Computed values

We ran r²SCAN+rVV10 on BaIn2Sb2 (space group R-3m) and found that its barium 5p occupation number per atom is 6.0, its barium 5p band centre (filled states only, Fermi level at zero) is -14.53 eV, its indium 5s occupation number per atom is 1.2, its indium 5s band centre (filled states only, Fermi level at zero) is -6.38 eV, its indium 5p occupation number per atom is 1.9 and its antimony 5s occupation number per atom is 1.6.